DFT results

H2 adsorbed on Mo(110) with an Br precoverage of 6.2 nm⁻², slab area 1.12 × 10⁻¹⁴ cm² per cell
functional: optB88-vdW//rev-vdW-DF2
remark: the same calculation in rev-vdW-DF2 missed its lab check on clean surfaces; it may split as it lands
coverage-induced change in adsorption energy from the clean surface (positive if weaker): 0.08 eV

oxygen adatom on the (111) face of rhodium with a pre-existing adlayer of 1.3 2,4-pentanedionate ligands per nm², 1.57 nm² cell, acac: acetylacetonate
functional: optB88-vdW//rev-vdW-DF2
remark: the same calculation in rev-vdW-DF2 missed its lab check on clean surfaces; the clean surface's cell may differ in width
coverage-induced change in adsorption energy from the clean surface (positive if weaker): -0.01 eV

atomic O adsorbed on Ru(0001) precovered with 1.3 PhEt per nm², 1.59 nm² cell, PhEt: ethylbenzene
functional: optB88-vdW//rev-vdW-DF2
remark: the same calculation in rev-vdW-DF2 missed its lab check on clean surfaces; the clean surface's cell may differ in width
coverage-induced change in adsorption energy from the clean surface (positive if weaker): -0.03 eV

Al(CH3)3 adsorbed on Al/Ni-terminated NiAl(110) precovered with 7.5 CH3 per nm², 0.94 nm² cell
functional: optB88-vdW//rev-vdW-DF2
remark: the same calculation in rev-vdW-DF2 missed its lab check on clean surfaces; it binds differently on the clean surface
coverage-induced change in adsorption energy from the clean surface (positive if weaker): 0.20 eV

MoO2Br2 adsorbed on (112)-oriented, Si-terminated tetragonal MoSi2 after prior adsorption of 12.1 O atoms/nm², slab area 1.24 × 10⁻¹⁴ cm² per cell
functional: r2SCAN+rVV10//rev-vdW-DF2
remark: the same calculation in rev-vdW-DF2 missed its lab check on clean surfaces; the surface itself rearranges; the layer rearranges into a higher form than its reference, and a lower one may exist; it may split as it lands; an adsorbed state may be short-lived; the layer has a lower arrangement that the search missed; may include a further rebuilding of the surface; it binds differently on the clean surface
coverage-induced change in adsorption energy from the clean surface (positive if weaker): 1.11 eV

Ir(EtCp)(cod) adsorbed on Ir(111) precovered with 3.7 NH per nm², 1.61 nm² cell, cod: 1,5-cyclooctadiene
functional: RPBE//rev-vdW-DF2
remark: the same calculation in rev-vdW-DF2 missed its lab check on clean surfaces; the search may have missed a lower arrangement of the layer; it binds differently on the clean surface
coverage-induced change in adsorption energy from the clean surface (positive if weaker): 0.11 eV

CO adsorbed on Co/Si-terminated CoSi(100) precovered with 3.8 CO per nm², 1.56 nm² cell
functional: optB88-vdW//rev-vdW-DF2
remark: the same calculation in rev-vdW-DF2 missed its lab check on clean surfaces; the clean surface's cell may differ in width
coverage-induced change in adsorption energy from the clean surface (positive if weaker): 0.00 eV